DFT results

With r2SCAN+rVV10, we obtain for rhombohedral NaGeAs in R3m, rhombohedral a hole effective mass in the heaviest direction of 3.41 m_0, an energy separation to the next band at the valence band maximum of 0.83 eV, a minimum CB to CB+1 separation ΔE_min around the CBM of 1.33 eV, a minimum VB1–VB2 splitting over states near the VBM of 0.54 eV, a larger of the average electron and hole effective masses of 0.39 m_0 and an e–h directional contrast of 25.1.
Calculations on β-stannous selenide with r2SCAN meta-GGA yield a hole effective mass in the heaviest direction of 0.48 m_0, an energy separation to the next band at the valence band maximum of 1.10 eV, a minimum CB to CB+1 separation ΔE_min around the CBM of 2.19 eV, a minimum VB1–VB2 splitting over states near the VBM of 0.96 eV and a r2SCAN hole effective mass averaged in the layer plane of 0.09 m_0. As measured, SnSe (orthorhombic, Pnma) has a hole mass of 0.15 m_e (density-of-states).
Calculations on HgCdI4 in P-4m2 with r2SCAN meta-GGA yield a hole effective mass in the heaviest direction of 1.69 m_0, an energy separation to the next band at the valence band maximum of 0.00 eV, a minimum CB to CB+1 separation ΔE_min around the CBM of 1.32 eV, a minimum VB1–VB2 splitting over states near the VBM of 0.00 eV, an energy of the lowest opposite-spin conduction state above the conduction band minimum of 0.00 eV and an energy separation between the VBM and the opposite-spin valence band edge of 0.00 eV.
Calculations on InI in Cmcm with r2SCAN+rVV10 yield a hole effective mass in the heaviest direction of 0.69 m_0, an energy separation to the next band at the valence band maximum of 1.12 eV, a minimum CB to CB+1 separation ΔE_min around the CBM of 0.87 eV and a minimum VB1–VB2 splitting over states near the VBM of 0.79 eV.
Calculations on trigonal Li₂ThN₂ in P-3m1, trigonal with r2SCAN meta-GGA yield a hole effective mass in the heaviest direction of 0.92 m_0, an energy separation to the next band at the valence band maximum of 1.12 eV, a minimum CB to CB+1 separation ΔE_min around the CBM of 1.45 eV and a minimum VB1–VB2 splitting over states near the VBM of 0.78 eV.
With r2SCAN+rVV10, we obtain for NbO2Cl in P21/m a hole effective mass in the heaviest direction of 5.40 m_0, an energy separation to the next band at the valence band maximum of 0.00 eV, a minimum CB to CB+1 separation ΔE_min around the CBM of 0.16 eV, a minimum VB1–VB2 splitting over states near the VBM of 0.00 eV and an electron effective mass averaged in the layer plane of 0.55 m_0.
With r2SCAN meta-GGA, we obtain for PbInIBr2 in P-1 a hole effective mass in the heaviest direction of 1.41 m_0, a DOS effective mass m_d* for holes of 1.34 m_0, an energy separation to the next band at the valence band maximum of 0.46 eV, a minimum VB1–VB2 splitting over states near the VBM of 0.22 eV, a mean effective mass ratio max(m_e*, m_h*)/min(m_e*, m_h*) of 1.01 and a larger of the average electron and hole effective masses of 0.87 m_0.
Calculations on AuCrTeSe in R3m with r2SCAN+rVV10 yield a hole effective mass in the heaviest direction of 0.55 m_0, an energy separation to the next band at the valence band maximum of 0.00 eV, a minimum CB to CB+1 separation ΔE_min around the CBM of 0.69 eV and a minimum VB1–VB2 splitting over states near the VBM of 0.00 eV.